- Hf1 Se1 (space group Pnma, no. 62): r²SCAN+rVV10 ΔH_f -1.27 eV/atom
- Cu2 Hg1 O3 (space group C2/c, no. 15): r²SCAN B_0 54 GPa